Simulation summary

formula	symmetry	system	functional	remark	result
In substituting for one Ti atom at a depth of 0.4 Å in Si/Ti-terminated TiSi(210)	-	cell axes ordered b < c < a	r²SCAN+rVV10 on rescaled rev-vdW-DF2 geometries	the same calculation in rev-vdW-DF2 missed its lab check on pure metals	substitution energy (In taken from gaseous InH3 minus 3/2 H2, Ti returned to solid Ti) -0.34 eV; segregation energy (from the like site 5.1 Å deep, negative if this site is favored) -2.50 eV
solid Mg(thf)(C5H5)2	-	molecular crystal, space group C2/c, Z = 2 in the primitive cell	PBE0-D4//rev-vdW-DF2	the same calculation in rev-vdW-DF2 missed its lab check on differences between like compounds	static sublimation energy (no vibrations) 115.6 kJ/mol; sublimation enthalpy at 298 K 108.6 kJ/mol; D4 dispersion part of the static sublimation energy 103.5 kJ/mol
HCl-exposed hydroxylated m-ZrO2(001) (starting surface 7.5 bridging OH/nm², HCl uptake 3.7 per nm²)	-	removal of one surface atom as H2O(g), 1.07 nm² surface cell	RPBE//r²SCAN+rVV10	not checked against measurements; an upper bound	removal energy (at the easiest site found, with any ligands taken from the surface) 0.36 eV
hexagonal BN	-	Mg-for-B substitution paired with an O-for-N substitution, at the measured lattice, charge +1, spin 1/2, about Cs symmetry, nucleus: N with 3 B at 1.44 to 1.45 Å, 2.43 Å from the atom with the most spin, mean of 2 alike, the lower in isotropic coupling's size of 2 such	HSE06	the sign means little, as η is near 1	quadrupole coupling eQVzz/h of ¹⁴N 0.17 MHz; field-gradient asymmetry η 0.92
reaction 7 Al(CH3CH(CH2)CH3)3(g) + ZrBr4(g) → ZrAl3(s) + 4 Al(CH3CH(CH2)CH3)2Br(g) + 13 CH3C(CH2)CH3(g) + 13/2 H2(g)	-	-	r²SCAN+rVV10//rev-vdW-DF2	this method missed its lab check, putting depositions too far uphill	electronic reaction energy 8.95 eV; reaction free energy with each gas at 1 bar (200 °C) -3.90 eV; reaction free energy with each gas at 1 bar (300 °C) -6.19 eV; reaction free energy with each gas at 1 bar (400 °C) -8.48 eV
N on Si's site near the interface of pseudomorphic Si0.75Ge0.25 on Si(001)	-	3.1 Å into the Si0.75Ge0.25 from interface 1, at a site bonded to 4 Si, Fermi level at the VBM of Si0.75Ge0.25, against N2 molecules and Si	HISS	one site in one model; not checked against measurements	formation energy (charge +1) 1.59 eV; formation energy (charge 0) 1.71 eV; formation energy (charge -1) 2.60 eV
H/Ge(111) at a coverage of one H on every top-layer Ge atom	-	etch step (*Ge)SiHCl2 → *GeH + SiCl2(g) (SiCl2 leaving), 1.25 nm² surface cell	HSE06-D3(BJ)//r²SCAN+rVV10 with a CCSD(T) cluster correction	r2SCAN+rVV10 missed its lab check on desorption	reaction energy (to the separated products) 2.15 eV
beta-Ga2O3	C2/m	F-for-O substitution paired with a Li-for-Ga substitution, charge 0, spin 1/2, on the Ga site with 4 O at a mean 1.84 Å and the O site with 3 Ga at a mean 1.91 Å, about C1 symmetry, nucleus: Ga with 4 O at 1.82 to 1.86 Å, 3.31 Å from the atom with the most spin	HSE06	-	quadrupole coupling eQVzz/h of ⁶⁹Ga 16.4 MHz; field-gradient asymmetry η 0.63; net spin on the atom (in its Voronoi cell) -0.002 electrons; net s spin on the atom (in its PAW sphere) -0.001 electrons; net p spin on the atom (in its PAW sphere) -0.001 electrons; net d spin on the atom (in its PAW sphere) 0.001 electrons
lone Mg adatom on bare anatase TiO2(101)	-	-	HSE06+D3(BJ)//r²SCAN+rVV10	the same calculation in r2SCAN+rVV10 missed its lab check on metal adatoms; the adatom is metastable, as it's lower once it enters or rearranges the surface; it lies within the top layers, so is no ordinary adatom; the program warned about an electronic state	adsorption energy from the free atom (negative if bound) -2.587 eV
Al(C2H5)Cl2 on Al-terminated NiAl(100)	-	-	optB88-vdW//rev-vdW-DF2	the same calculation in rev-vdW-DF2 missed its lab check	adsorption energy (negative if bound) -2.69 eV; formation energy (against Al(s), CH4(g), HCl(g) and H2(g)) -3.70 eV
InAlP2 (P-4m2) with Ge on 6.25% of the Al sites (6.8×10²⁰ cm⁻³)	-	ordered alloy, periodic array of neutral dopants, at the undoped r2SCAN lattice, no spin-orbit coupling	r2SCAN	not checked against measurements	band velocity relative to the undoped band's (corrected for the array's band folding, conduction band, at the level that one electron per dopant would reach) 1; spectral weight kept by the unfolded band (conduction band, at the level that one electron per dopant would reach) 95 %; share of the band on Ge (conduction band, at the level that one electron per dopant would reach) 5.1 %; share of the band on the replaced atom before doping (conduction band, at the level that one electron per dopant would reach) 1.2 %
bare, unpassivated amorphous Al2O3	-	C atom (in C2H3O2; bonded to 2 O and C) of reacted acetic acid (split into C2H3O2 (on Al) and H (on O)), 0.90 nm⁻² coverage	HSE06 ΔSCF on r²SCAN+rVV10 geometries	one small patch, and a learned potential made the glass; other products may be lower; less sure, as electrons probably drifted into a level that the hole pulls down	core-level C 1s binding energy (from the vacuum level of the adsorbate-free surface, calibrated to one measured line) 294.82 eV